According to r²SCAN, Ca2NaKCl2Br4 (Amm2) has a density of 3.016 g/cm³, a mean distance to the nearest neighbour of 2.850 Å, a lattice constant a of 10.13 Å, a lattice constant b of 4.211 Å, a lattice constant c of 13.75 Å and a mean distance from K to its 8 nearest neighbours of 3.341 Å.
According to r²SCAN, SnBaF6 (Fm-3m) (biaxially strained by +1.6% in the (001) plane) has a density of 3.148 g/cm³, a mean distance to the nearest neighbour of 2.053 Å, a shortest distance from Ba to its first shell of neighbours of 2.574 Å, a longest distance from Ba to its first shell of neighbours of 2.651 Å and a strain normal to the (001) plane of -0.265 %.